Calculated properties

3C-GaP, point defect Ru_{Ga} by DD-RSH-CAM -> nearest-neighbour Ru–P distance, charge state +1 2.26 Å, Ru off-site displacement, q = +1 0.06 Å, nearest-neighbour Ru–P distance, charge state 0 2.26 Å, Ru off-site displacement, q = 0 0.07 Å, nearest-neighbour Ru–P distance, charge state -1 2.24 Å, Ru off-site displacement, q = -1 0.25 Å
zinc-blende InP (space group F-43m), point defect Ru_{In} by DD-RSH-CAM -> nearest-neighbour Ru–P distance, charge state +1 2.29 Å, Ru off-site displacement, q = +1 0.06 Å, nearest-neighbour Ru–P distance, charge state 0 2.30 Å, Ru off-site displacement, q = 0 0.04 Å, nearest-neighbour Ru–P distance, charge state -1 2.30 Å, Ru off-site displacement, q = -1 0.01 Å